First-principles data

Within r2SCAN, MgCdSeS [I41md] is found to have a reciprocal of the direction-averaged inverse hole effective mass of 0.449 m0, a max. Γ phonon freq. (computed cell) of 267.2 cm-1 and a mixing energy relative to MgCdS₂ and MgCdSe₂ in the I41/amd structure of 10.05 meV/atom.
Within r2SCAN, Ga3Al2BP6 [P3m1] is found to have a reciprocal of the direction-averaged inverse hole effective mass of 0.291 m0.
Within r2SCAN, MgO₂Sr [P4/nmm] (remark: doubtful) is found to have a reciprocal of the direction-averaged inverse hole effective mass of 1.508 m0.
Within optB88-vdW, As₅GaY₄ [Imm2] (remark: doubtful) is found to have a reciprocal of the direction-averaged inverse hole effective mass of 0.924 m0.
ordered In₀.₈Ga₀.₂P₀.₆As₀.₄ [R3m] was studied in r2SCAN, where its reciprocal of the direction-averaged inverse hole effective mass equals 0.109 m0.
Within vdW-DF-cx, ordered NaAgCl₁.₅Br₀.₅ [P4/mmm] is found to have a reciprocal of the direction-averaged inverse hole effective mass of 0.578 m0, a Voigt–Reuss–Hill shear modulus of 11.12 GPa, a VRH Young's modulus of 30.49 GPa, a max. Γ phonon freq. (computed cell) of 233.0 cm-1, a mixing energy relative to Na₄Cl₃Br and Ag₄Cl₃Br in the Pm3̄m structure of 8.009 meV/atom and a Poisson's ratio from the Hill-averaged bulk and shear moduli of 0.371.
Within r2SCAN, BeBiO₃ [R3] is found to have a reciprocal of the direction-averaged inverse hole effective mass of 2.462 m0.
ordered Si₁.₅Ge₁.₅N₄ [R3̄m] was studied in PBEsol, where its reciprocal of the direction-averaged inverse hole effective mass equals 0.638 m0, its Voigt–Reuss–Hill shear modulus equals 209.2 GPa, its VRH Young's modulus equals 499.7 GPa, its C11 equals 592.5 GPa and its C12 equals 136.5 GPa.
Cu₂GeHgS₃Se [Cm] was studied in r2SCAN (remark: doubtful: the gap is so narrow that the bands may be inverted), where its reciprocal of the direction-averaged inverse hole effective mass equals 0.370 m0.
ISbSr₂ [R3̄m] was studied in LDA, where its reciprocal of the direction-averaged inverse hole effective mass equals 0.429 m0.
tetragonal scheelite LuNbO₄ was studied in r2SCAN, where its reciprocal of the direction-averaged inverse hole effective mass equals 2.060 m0.
Ag₂KPSe₄ [I4̄2m] was studied in mBJ, where its reciprocal of the direction-averaged inverse hole effective mass equals 0.575 m0.
Within PBEsol, BrCl₂K [R3̄m] (remark: doubtful) is found to have a reciprocal of the direction-averaged inverse hole effective mass of 2.284 m0.
Within SCAN, Al3P2As [I-4m2] is found to have a reciprocal of the direction-averaged inverse hole effective mass of 0.328 m0.
Within r2SCAN+SOC, ordered Cd₀.₂₅Hg₀.₂₅Zn₀.₅Se [I4̄] is found to have a reciprocal of the direction-averaged inverse hole effective mass of 0.197 m0 and a mixing energy relative to CdZnSe₂ and HgZnSe₂ in the I4̄2d structure of 0.276 meV/atom.
Within vdW-DF3-opt1, Al₃HfIr₃Mg₃Zr₂ [Imm2] (remark: doubtful) is found to have a reciprocal of the direction-averaged inverse hole effective mass of 0.616 m0.